Compound	Symmetry	Case	Functional	K_0 [GPa]
strontium scandium niobium oxide Sr₂ScNbO₆	P4/mmm, #123	-	SevenNet-l3i5+D3(BJ) (machine-learned potential)	152
Co-Pt-Fe compound CoPtFe₂	Pmmm, #47	-	SevenNet-0 (machine-learned potential)	147
C1 Se1 Ti1 Zn1	R3m, #160	constrained to the ZnTiCS lattice	SevenNet-l3i5 (machine-learned potential)	62
ordered MgS₀.₆Se₀.₄	Cm, #8	-	PET-OMat-S (machine-learned potential)	50